First-principles data

A neutral Sn-on-In antisite defect (Sn_{In}) (site 1 of 4) in BiSn2In9 (space group P4/mmm) (24-atom cell) was studied in r2SCAN+SOC, where its D(E) averaged from about 0.4 eV below to about 0.4 eV above E_F equals 0.490 states/eV per atom.
A neutral S-on-Rh antisite in FeRhS4 (space group P21/c) (24-atom cell) was studied in r²SCAN, where its average outward relaxation of the first-neighbor shell around the defect equals 0.127 Å and its maximum host-atom displacement Δr_max equals 0.214 Å.